First-principles data

potassium interstitial in amorphous HfAl2O5, +1 charge state, average over supercells by RPA on r2SCAN's orbitals (remark: not checked against measurements; a learned potential made the glass; the glass settles at the lowest site, which raises the barrier; a lower path may be missing; from 1 of 2 cells) → shift relative to r2SCAN in the migration barrier over 10 Å from the lowest site 0.14 eV